Within r²SCAN+rVV10, SrAu2F12 (strontium hexafluoroaurate) [P-4m2] is found to have a density of 4.90 g/cm³.